First-principles data

crystal  system  method  remark  result
methylated a-SiO₂ (SiOCH model) with 2.8 Si-CH₃ and 1.4 OH per nm²  reaction O-H* + Si(nPr)(OMe)3 → O-Si(nPr)(OMe)2* + MeOH (Si(nPr)(OMe)3 = trimethoxy(propyl)silane), A = 1.45 nm², P = 10 Pa  transition-state theory on ωB97M-V//r²SCAN+rVV10  r2SCAN+rVV10 missed its lab check on sticking probabilities; one patch of a glass that a learned potential made; the saddle covers only part of the step; the slab may have a lower form  Arrhenius activation energy E_a with the adsorbed state as initial state, T = 250 °C 1.17 eV; log10(k/s⁻¹) from the adsorbed state at 250 °C -0.6; log10(k_−1/s⁻¹) for the reverse step at 250 °C -1.9; log10 of the reactive sticking coefficient at 250 °C -11.1
amorphous Si₃N₄ film surface with NH₂ and NH site densities of 4.3 and 4.3 nm⁻², respectively  reaction N-H* + Hf(NMe2)4 → N-Hf(NMe2)3* + HNMe2 (Hf(NMe2)4 = tetrakis(dimethylamido)hafnium) at a full inhibitor layer of CF3COOH (bound by CF3COOH + NH2* → C2O2F3* + NH3; 3.4 per nm²), A = 1.16 nm², P = 10 Pa  transition-state theory on r²SCAN+rVV10  not checked against measurements; its edge-sharing tetrahedra may be unusually reactive; one patch of a glass that a learned potential made; the slab has a lower form; with estimated vibrations  Arrhenius activation energy E_a with the adsorbed state as initial state, T = 250 °C 1.39 eV; log₁₀ of the Arrhenius prefactor for the surface reaction starting from the adsorbed state, in s⁻¹, at 250 °C 9.2; log10(k/s⁻¹) from the adsorbed state at 250 °C -4.1; log10(k_−1/s⁻¹) for the reverse step at 250 °C 11.7; log10 of the reactive sticking coefficient at 250 °C -15.9